Computed values

Calculations on Cu6TaTe8V (P-4m2, #115) with DFT (PBEsol) yield a softest optical mode frequency at q = 0 (negative if unstable) of 36.28 1/cm.
With DFT (r2SCAN), we obtain for AgMgNaS4Sn (I-4, #82) (+2.4% uniaxial strain along [001]) a softest optical mode frequency at q = 0 (negative if unstable) of 50.47 1/cm, an average ε∞ of 4.754 and a mean long-wavelength refractive index of 2.180.
With hybrid DFT (HSE06), we obtain for TaCr2Mn (F-43m) (+2.4% biaxial strain in the (111) plane, other dimensions held) a softest optical mode frequency at q = 0 (negative if unstable) of 175.7 1/cm.
Calculations on GaN (+2% biaxial strain in the (10-10) plane) with WC yield a softest optical mode frequency at q = 0 (negative if unstable) of 132.7 1/cm.
With rVV10, we obtain for SeTe3TiZr (P3m1, #156) a softest optical mode frequency at q = 0 (negative if unstable) of 16.68 1/cm.
With PET-OMat-S (machine-learned potential), we obtain for NbMo7 (P4/mmm) a softest optical mode frequency at q = 0 (negative if unstable) of 141.0 1/cm.
With DFT (r2SCAN), we obtain for Ag2MgSe4Sn (I-42m, #121) a softest optical mode frequency at q = 0 (negative if unstable) of 35.14 1/cm.
Calculations on Zr2SSe2Te (P3m1) with r2SCAN+rVV10 yield a softest optical mode frequency at q = 0 (negative if unstable) of 24.88 1/cm.
With rigid-ion Morse (force field), we obtain for tetragonal rutile O2Sn (+1% biaxial strain in the (100) plane) a softest optical mode frequency at q = 0 (negative if unstable) of 170.8 1/cm.
Calculations on GaSc2Si2 (P4/mbm, #127) with DFT (PBEsol) yield a softest optical mode frequency at q = 0 (negative if unstable) of 89.99 1/cm, a phonon-induced electrical resistivity parallel to the basal plane at 300 K of 25.99 μΩ cm, a c-axis resistivity due to electron-phonon scattering at 300 K of 26.69 μΩ cm, an electron-phonon coupling constant λ of 0.281 and a mean free path le of conduction electrons at 300 K of 8.204 nm.
With DFT (PBEsol), we obtain for HfMg2O4 (C2/m, #12) (-2.25% biaxial strain in the (100) plane) a softest optical mode frequency at q = 0 (negative if unstable) of 149.9 1/cm, an average ε∞ of 3.451 and a mean long-wavelength refractive index of 1.858.
With DFT (PBEsol), we obtain for AuGaMgSe3 (Cm, #8) a softest optical mode frequency at q = 0 (negative if unstable) of 11.64 1/cm.
Calculations on H6Mg2Sr (P4/mmm, #123) (at 8 GPa) with optB86b-vdW yield a softest optical mode frequency at q = 0 (negative if unstable) of -74.23 1/cm.
With DFT (r2SCAN), we obtain for Al2LaPt3 (P6/mmm, #191) (+6.75% shear strain between [0001] and [11-20]) a softest optical mode frequency at q = 0 (negative if unstable) of 10.56 1/cm.
With DFT (r2SCAN), we obtain for RuV (P4/mmm, #123) (remark: doubtful) a softest optical mode frequency at q = 0 (negative if unstable) of 54.65 1/cm.
With rVV10, we obtain for PtS6SnTi (P3m1, #156) (on the lattice of HfSnPtS6) a softest optical mode frequency at q = 0 (negative if unstable) of -77.86 1/cm.
With DFT (r2SCAN), we obtain for BiO4Rb2Sb (C2, #5) (+3% uniaxial strain along [100]) a softest optical mode frequency at q = 0 (negative if unstable) of 56.91 1/cm, an average ε∞ of 3.564 and a mean long-wavelength refractive index of 1.888.
Calculations on AlSe (C2/m) with r2SCAN+D3(BJ) yield a softest optical mode frequency at q = 0 (negative if unstable) of 116.2 1/cm.
With DFT (r2SCAN), we obtain for Bi2O11Ti4 (C2/m, #12) (+1% biaxial strain in the (001) plane) a softest optical mode frequency at q = 0 (negative if unstable) of -59.23 1/cm.
Calculations on B2 CoTi (+2.25% shear strain between [001] and [110]) with MEAM (force field) yield a softest optical mode frequency at q = 0 (negative if unstable) of 295.9 1/cm.
With DFT (PBEsol), we obtain for AuCuZr4 (I422, #97) a softest optical mode frequency at q = 0 (negative if unstable) of 84.95 1/cm.
With PET-OMAD-S (machine-learned potential), we obtain for K2Na2SeTe (P4mm) a softest optical mode frequency at q = 0 (negative if unstable) of 67.17 1/cm, an isotropic average of the lattice thermal conductivity tensor at 300 K of 0.944 W/m-K, a lattice thermal conductivity perpendicular to the c axis at 300 K of 1.053 W/m-K, a κL along the c axis at 300 K of 0.726 W/m-K and an average κL at 300 K (isotopically pure) of 0.946 W/m-K.
With vdW-DF-C09, we obtain for LaMg4Y (F-43m, #216) a softest optical mode frequency at q = 0 (negative if unstable) of 77.63 1/cm.
With DFT (r2SCAN), we obtain for SZr2 (P6_3/mmc, #194) a softest optical mode frequency at q = 0 (negative if unstable) of 85.33 1/cm.
With DFT (PBEsol), we obtain for BaBr6CdSr (Imm2, #44) a softest optical mode frequency at q = 0 (negative if unstable) of -55.98 1/cm, an average ε∞ of 4.040 and a mean long-wavelength refractive index of 2.010.
Calculations on Cu3O (P-31m, #162) (at 6 GPa) with DFT (r2SCAN) yield a softest optical mode frequency at q = 0 (negative if unstable) of 112.2 1/cm.
Calculations on Mg2S3Zn (Cc, #9) with hybrid DFT (HSE06) yield a softest optical mode frequency at q = 0 (negative if unstable) of 78.75 1/cm.
With DFT (PBEsol), we obtain for ordered InAs0.25Sb0.75 (Pmm2, #25) (-1% biaxial strain in the (001) plane) a softest optical mode frequency at q = 0 (negative if unstable) of 34.57 1/cm.
Calculations on Fr4P2Zn (R-3m, #166) with DFT (PBEsol) yield a softest optical mode frequency at q = 0 (negative if unstable) of 28.21 1/cm.
With PET-OMat-S (machine-learned potential), we obtain for Al3In3NP5 (P3m1, #156) a softest optical mode frequency at q = 0 (negative if unstable) of 38.10 1/cm.
Calculations on CoFe2Zn (P4mm, #99) with DFT (PBEsol) yield a softest optical mode frequency at q = 0 (negative if unstable) of 180.3 1/cm.
Calculations on B2AsN (P-4m2) (+1% biaxial strain in the (001) plane) with GFN1-xTB (tight binding) yield a softest optical mode frequency at q = 0 (negative if unstable) of 300.9 1/cm.